DFT results

formula & symmetry & theory & mixing energy relative to SiO$_2$ and GeO$_2$ in the P3221 structure [meV/atom] \\
\hline
Si2GeO6 & C2 & MACE-MPA-0+D3(BJ) (machine-learned potential) & 7.183 \\